formula & case & theory & remark & result \\
\hline
amorphous indium gallium zinc oxide with an atomic ratio of In:Ga:Zn = 3:1:2 & O atom (bonded to 1 In, 1 Ga and 1 Zn; 2.51 Å from the defect) at interstitial H (charge +1; as a hydroxyl; nearest metals Zn at 2.4 Å, Zn at 2.5 Å, Zn at 2.7 Å, Zn at 2.8 Å and Ga at 3.1 Å) & LAK on r²SCAN geometries & such values missed their lab check; a learned potential made the glass & C_Q (e²qQ/h) of ¹⁷O 4.52 MHz \\
one Pb atom on suspended single-layer 1H-MoSe$_2$ with one O substituting for Se on the upper side & - & rev-vdW-DF2 on r²SCAN+rVV10 geometries & the same calculation in r2SCAN+rVV10 missed its lab check & binding energy at the most stable site, relative to the free atom (positive = bound) 1.39 eV; relative energy of the permeation transition state (reference: isolated atom) 3.72 eV; lowest-energy-site energy with respect to an adatom on the pristine monolayer -0.32 eV; energy change from an adatom on the pristine sheet to the transition state for crossing the sheet 4.80 eV \\
amorphous InZnO_x (In/Zn = 2/1) & O atom (bonded to 4 In at 2.12 to 2.55 Å), pristine structure from quench run 6 & r²SCAN with semicore states & such values missed their lab check; a learned potential made the glass & C_Q (e²qQ/h) of ¹⁷O 2.02 MHz \\
bare ($\bar{1}$11)-oriented monoclinic ZrO$_2$ surface & etch step Br2(g) → Br (on 1 O) + Br (on 1 Zr) (Br2 breaking its Br-Br bond), computational cell spanning 1.33 nm² in the surface plane & rev-vdW-DF2//r²SCAN+rVV10 & not checked against measurements; a lower path may exist & energy barrier from the adsorbed reactants to the transition state 0.39 eV; energy of the transition state with respect to the infinitely separated reactants -0.43 eV; back-reaction barrier 0.06 eV \\